Calculated properties

formula & space group & case & method & remark & result \\
\hline
cubic HfCu₄Zn & No. 216 & - & HISS & - & density of states within about 0.2 eV of the Fermi energy 0.101 states/eV per atom \\
trigonal Ta₂Ti₃CN₄ & No. 156 & - & AM05 & - & volume per atom 10.2 A^3/atom \\
tetragonal MgZr₂Al & No. 139 & - & HSE06 hybrid DFT & doubtful: it includes the strain energy of another functional's geometry & formation energy -0.20 eV atom⁻¹ \\
tetragonal Pt₅Au & No. 123 & (001) in-plane biaxial strain of -2.4% & r2SCAN meta-GGA & without LO-TO splitting & highest optical phonon frequency at Γ 178 1/cm \\
rhombohedral MoTe₃S₈ & No. 166 & - & HISS & - & maximum local spin moment 1.868 μ_B \\
half-Heusler CdCuSb & - & - & BEEF-vdW & - & density of states within about 0.2 eV of the Fermi energy 0.342 states/eV per atom; mean Fermi velocity ⟨vF⟩ 8.277 10⁵ m/s \\
tetragonal Sr₂K₂NiO₂S₂ & No. 139 & lattice parameters set to Sr₂K₂NiO₂Se₂ values & HSE06 hybrid DFT & - & total magnetic moment per atom 0.22 Bohr magnetons per atom \\
Ba4AsSe2Br & P2/m & - & HSE06 hybrid DFT & - & volume per atom 37.4 A^3/atom \\
tetragonal Li₅Cu₃ & No. 123 & - & r2SCAN meta-GGA & - & density of states within about 0.2 eV of the Fermi energy 0.355 states/eV per atom \\
tetragonal LaZn₄Si₃ & No. 123 & - & optB88-vdW & - & density of states within about 0.2 eV of the Fermi energy 0.239 states/eV per atom \\
rhombohedral Mg₃Zn₄O₇ & No. 160 & (0001) in-plane biaxial strain of +2% & r2SCAN meta-GGA & - & lattice parameter a 3.290 Å; c 54.29 Å; crystal density 4.371 g/cm³; average nearest-neighbour interatomic distance 1.980 Å; d_min(Mg–first shell) 1.979 Å; maximum distance from Mg to its first-shell neighbors 1.998 Å \\
CsKAuCl & R3m & - & SCAN+rVV10 & - & volume per atom 37.7 A^3/atom \\